Q: What does r2SCAN+SOC give for In9Zr2Hf (Fmmm)?
A: The formation energy from the elements is -0.29 eV/atom.

Q: What does HSE give for SnSi2O6 (Ima2)?
A: The formation energy from the elements is -2.38 eV/atom.

Task: estimate the r2SCAN+D3(BJ) result for Zn4BeS5 (I-4m2) (remark: doubtful: it includes the strain energy of another functional's geometry).
Answer: formation energy from the elements -1.06 eV/atom

Task: estimate the SOGGA11 result for V2GeSn (Pmm2).
Answer: formation energy from the elements 0.04 eV/atom

Task: estimate the optB86b-vdW result for Cd2BeO3 (Imm2).
Answer: formation energy from the elements -1.62 eV/atom

Task: estimate the GGA-PBEsol result for La2Ni8AlSi (Immm).
Answer: formation energy from the elements -0.51 eV/atom

Task: estimate the GGA-PBEsol result for PbSiC (Cm).
Answer: formation energy from the elements 0.64 eV/atom

Q: What does LAK give for K3RbCs2TeS2Se3 (P1) (remark: doubtful: it includes the strain energy of another functional's geometry)?
A: The formation energy from the elements is -1.11 eV/atom.

Q: What does MACE-MPA-0 (machine-learned potential) give for Zr4SnC2Sb (P-6m2)?
A: The formation energy from the elements is -0.83 eV/atom.

Task: estimate the HSE result for Al5P2AsN2 (I-4m2).
Answer: formation energy from the elements -0.76 eV/atom

Q: What does PET-OMAD-S (machine-learned potential) give for Cu2HgSiS2Se2 (Fmm2)?
A: The formation energy from the elements is -0.36 eV/atom.

Q: What does PET-OMAD-S (machine-learned potential) give for Ga3BP4 (Cm)?
A: The formation energy from the elements is -0.26 eV/atom.